First-principles data

* loss of one H atom from adsorbed CH₃C(O)₂CHC(CH₃)O to the Rh(211) surface, leaving CH₃C(O)₂CHC(CH₂)O* and H*: RPBE//rev-vdW-DF2 forward activation barrier from the adsorbed reactant 0.51 eV
* interstitial N at the coincidence interface of tetragonal MoSi2(110) with two sheets of graphene, most stable interstitial site, one solute atom per 0.71 nm², matched at 4:13 surface cells, rotated by 13.9°, graphene strained by 2.1% and 1.8%: r2SCAN+rVV10 (remark: not checked against measurements; an idealized interface, with no sites tried inside the graphene) ΔE for moving the solute from an interstitial site in bulk MoSi₂ to the segregation site (negative = downhill) -4.49 eV
* Al-terminated Al₃Ti(110) slab with adsorbed cyclo[CH₂CH₂CH₂CHCH]: r2SCAN+rVV10//rev-vdW-DF2 (remark: the same calculation in rev-vdW-DF2 missed its lab check on binding energies) free energy of adsorption with harmonic vibrational contributions at 200 °C and 10 Pa 0.64 eV, free energy of adsorption with harmonic vibrational contributions at 300 °C and 10 Pa 0.87 eV, free energy of adsorption with harmonic vibrational contributions at 400 °C and 10 Pa 1.10 eV
* gas-phase reaction Co(dmap)3 + H2O → Co(OH)(dmap)2 + Hdmap, dmap: 1-dimethylamino-2-propoxo: ωB97M-V//PBE0-D3(BJ) (remark: not checked against measurements; a ground state's spin is unsure) ΔH(298 K) of reaction 3.5 kJ mol⁻¹, reaction Gibbs free energy at 298 K and 1 bar -12 kJ mol⁻¹, reaction Gibbs free energy at 500 K and 1 bar -24 kJ mol⁻¹, reaction Gibbs free energy at 700 K and 1 bar -36 kJ mol⁻¹